Calculated properties

Calculations on In4Bi3S10 in P-1, #2 with r²SCAN+rVV10 yield a net magnetic moment μ of 0.00 μ_B/atom.
With r²SCAN, we obtain for V20PtSi4C7 in Cmm2 a net magnetic moment μ of 0.00 μ_B/atom.
With HSE, we obtain for InCdSbTe in R3m, #160 a calculated energy band gap of 0.82 eV.
With r²SCAN, we obtain for a neutral O vacancy in PdLa2O4 in Cmce, #64 (at the O-rich extreme) a formation enthalpy of 1.28 eV.
Calculations on In2CaP2 in P63/mmc, #194 with r²SCAN yield a density of 4.44 g/cm³, a signed distance to the hull of all other phases (positive above) of -69 meV/atom and an atomization energy per atom of 3.51 eV/atom.
With r²SCAN, we obtain for Sn as a dilute alloying solute in TaHfC2 in R-3m, #166 a Sn solution enthalpy of 4.05 eV, a tin solution energy E_sol at saturation of 4.05 eV and a ΔV per Sn atom of 4.3 Å^3.
Calculations on LiNb2O5 in Cmcm with r²SCAN yield a density of 4.52 g/cm³, a signed distance to the hull of all other phases (positive above) of 49 meV/atom, an atomization energy per atom of 6.31 eV/atom and a total density of states (TDOS) at EF of 0.14 per eV per atom.
Calculations on NbGeSb in P4/nmm, #129 with r²SCAN yield a modulus of rigidity of 92 GPa and a Young's modulus (Y) of 224 GPa.
Calculations on kesterite SnBeCu2Se4 with HSE yield a calculated lowest direct bandgap of 1.30 eV, a density of 5.45 g/cm³ and a signed distance to the hull of all other phases (positive above) of -3 meV/atom.
With r²SCANh, we obtain for a neutral O vacancy in FeLaO3 perovskite in Pnma, #62 (at the O-rich extreme) a formation enthalpy of 5.06 eV.
Calculations on an ordered CuGaTe1.5S0.5(101) slab in C2, #5 with r²SCAN yield a ΔE_ads of undissociated CH4 at the r²SCAN level of -0.09 eV.
With r²SCAN+rVV10, we obtain for ordered Ge0.125Si0.875 in I-43m, #217 a density of 2.75 g/cm³, a signed distance to the hull of all other phases (positive above) of 3 meV/atom and an atomization energy per atom of 4.72 eV/atom.